Within r2SCAN, monoclinic CoCr₂Se₃S [Cm] is found to have an rms displacement u_rms of Se along [100] at T = 298 K of 0.082 Å, an rms displacement of Se along the b axis at 298 K of 0.075 Å, a √⟨u_c²⟩ of Se at 298 K of 0.076 Å, an rms displacement u_rms of S along [100] at T = 298 K of 0.086 Å, an rms displacement of S along the b axis at 298 K of 0.079 Å and a √⟨u_c²⟩ of S at 298 K of 0.078 Å.
orthorhombic LaNi₄Si [Cmmm] was studied in r2SCAN, where its relative change in cell parameter a (%) for a relative volume change of 1% equals 0.41, its relative change in lattice constant b (%) for a volume expansion of 1% equals 0.38 and its per cent change in c-axis length for a unit-cell volume change of 1 per cent equals 0.21.
Conduction-band electrons in rhombohedral SrTi(BO₃)₂ [R3̄] was studied in r2SCAN with spin–orbit coupling, where its Seebeck coefficient S at T = 300 K and doping concentration 1e+18 cm⁻³ equals -689 μV K⁻¹, its Seebeck coefficient S at T = 300 K and doping concentration 1e+19 cm⁻³ equals -491 μV K⁻¹, its Seebeck coefficient S at T = 300 K and doping concentration 1e+20 cm⁻³ equals -296 μV K⁻¹ and its Seebeck coefficient S at T = 300 K and doping concentration 1e+21 cm⁻³ equals -126 μV K⁻¹.
Within r2SCAN, CdSeO3 [Pnma] (at 600 K) is found to have a lattice thermal conductivity along the a axis within a single 100 nm grain of 1.4 W/(m K), a κ_L along b in a single 100 nm grain of 1.9 W/(m K) and a c-axis lattice thermal conductivity of a single 100 nm grain of 2.0 W/(m K).